Calculated properties

Formula  Symmetry  System  Functional  Cleavage energy [J/m^2]
ordered In0.75Ga0.25Se0.75S0.25  Pm  atomically thin sheet, 2 layers  r²SCAN+D3(BJ)  0.27